Simulation summary

* Ga3Se2S (P3m1), P substituting for Se (site 4 of 4), 1 in 12: r2SCAN+rVV10 substitutional energy 1.66 eV
* In3GaSe2S2 (Pm), P substituting for S (site 1 of 4), 1 in 8: HSE06+D3(BJ) (remark: doubtful: it includes the strain energy of another functional's geometry) substitutional energy 2.21 eV
* Zr6NO (R-3), S_{N} defect, substitution level 1/4: DFT (LDA) (remark: doubtful: it includes the strain energy of another functional's geometry) substitutional energy 1.31 eV
* Zr-Ir-Ni compound Zr2Ir3Ni3 (Pmmm), Cu_{Ni} defect (next to 6 Ir, 2 Ni and 4 Zr), substitution level 1/12: DFT-PBEsol substitutional energy 0.27 eV
* Ti-Mo-Al compound TiMoAl6 (P4/mmm), Ge_{Al} defect (next to 8 Al and 4 Ti), substitution level 1/24: DFT-r2SCAN substitutional energy 0.25 eV
* Cu-Al compound Cu5Al4 (I4/mmm), Ni_{Cu} defect (next to 4 Al and 8 Cu), substitution level 1/15: DFT-r2SCAN substitutional energy -0.72 eV
* V-Pt compound VPt3 (Pm-3m), Ag_{Pt} defect, substitution level 1/24: DFT-HSE06 substitutional energy 1.12 eV
* L12 Ni3Ge, Bi_{Ge} defect, substitution level 1/8: DFT (LDA) (remark: doubtful: it includes the strain energy of another functional's geometry) substitutional energy 2.39 eV
* In2Ga3AlAs6 (Pmm2), Sn substituting for As (site 4 of 4), 1 in 12: BEEF-vdW (remark: doubtful: it includes the strain energy of another functional's geometry) substitutional energy 1.30 eV
* Mg2CdZn2O5 (magnesium cadmium zinc oxide) (I-4m2), Sb_{Cd} defect, substitution level 1/5: r2SCAN-L (remark: doubtful: it includes the strain energy of another functional's geometry) substitutional energy 1.87 eV
* TiSiC2 (R3m), titanium-site vanadium (site 2 of 2), substitution level 1/8: DFT-PBEsol (remark: doubtful) substitutional energy 0.75 eV
* In2Ga2As3Sb (Pmm2), Zn_{Ga} defect (next to 4 As), substitution level 1/8: DFT-r2SCAN (remark: doubtful) substitutional energy 0.36 eV
* In5GaP5As (Cm), Te_{P} defect (site 5 of 5), substitution level 1/15: DFT-HSE06 (remark: doubtful) substitutional energy 1.03 eV
* perovskite potassium metatantalate, Cl_{O} defect, substitution level 1/24: DFT-HSE06 (remark: doubtful: it includes the strain energy of another functional's geometry) substitutional energy 4.44 eV
* diplatinum silicide (P31m), Re_{Pt} defect (4-fold site), substitution level 1/18: DFT-r2SCAN substitutional energy 1.96 eV
* Zr5NbC5 (C2/m), Mo substituting for Zr (site 1 of 3), 1 in 15: DFT-PBEsol (remark: doubtful: it relaxed to a cell whose proportions differ from the given one's by over 8%) substitutional energy 1.42 eV
* zirconium tritelluride (P21/m), Hf_{Zr} defect, substitution level 1/8: optB88-vdW (remark: doubtful: it includes the strain energy of another functional's geometry) substitutional energy 0.44 eV
* ordered Sn0.375Ge0.375Si0.25 (Pm), As_{Sn} defect (next to 2 Ge, 1 Si and 1 Sn), substitution level 1/12: DFT-HSE06 substitutional energy 0.23 eV
* B4PAs2Sb (R3m), C_{B} defect (next to 4 As), substitution level 1/16: DFT-PBEsol substitutional energy 2.69 eV
* Cu3PSe4 (Pmn21), Mn substituting for Cu (site 2 of 2), 1 in 12: DFT-HSE06 (remark: doubtful: it includes the strain energy of another functional's geometry) substitutional energy -0.11 eV
* Ca-Mg-Cu compound Ca2MgCu4 (I4/mcm), Sc_{Mg} defect, substitution level 1/4: BEEF-vdW substitutional energy -0.04 eV
* magnesium monosulfide (Pmmn), Bi_{Mg} defect (site 2 of 2), substitution level 1/24: rev-vdW-DF2 (remark: doubtful: it includes the strain energy of another functional's geometry) substitutional energy 3.70 eV
* YRe4Si2 (yttrium rhenium silicide) (P42/mnm), Pb_{Si} defect, substitution level 1/8: DFT-HSE06 substitutional energy 4.15 eV
* strontium iron niobate (Fm-3m), Ge_{Fe} defect, substitution level 1/4: DFT-r2SCAN substitutional energy -0.10 eV
* Ca-Rh-Al compound CaRhAl5 (P4/mmm), Cd_{Al} defect (12-fold site), substitution level 1/20: DFT-HSE06 substitutional energy 0.31 eV
* BaLaTe2 (barium lanthanum telluride) (R-3m), P_{Te} defect, substitution level 1/14: vdW-DF substitutional energy 0.01 eV
* Fe-Co-Pt compound Fe4CoPt3 (C2/m), Pd_{Pt} defect (next to 4 Co and 8 Fe), substitution level 1/12: DFT-r2SCAN (remark: doubtful: the cells may differ in a second way, such as a distortion that only some of them made, so their differences needn't come from the stated change) substitutional energy 0.31 eV
* Cd6SSe2Te3 (Pmm2), Sb substituting for Se, 1 in 4: mBEEF (remark: doubtful: it includes the strain energy of another functional's geometry) substitutional energy 2.01 eV
* La-In compound La3In5 (Cmcm), Sn_{In} defect (site 3 of 3), substitution level 1/20: PET-OMAD-S (machine-learned potential) substitutional energy -0.61 eV
* HfGe2Si3N8 (C2/m), In_{Si} defect (6-fold site), substitution level 1/6: MS1 (remark: doubtful: it includes the strain energy of another functional's geometry) substitutional energy 4.46 eV
* Zr6AuSn (Pm-3), Sb substituting for Sn, 1 in 4: DFT-r2SCAN substitutional energy -0.32 eV
* β′-Mg9Si5, Pb_{Mg} defect (4-fold site), substitution level 1/18: DFT-HSE06 substitutional energy 1.59 eV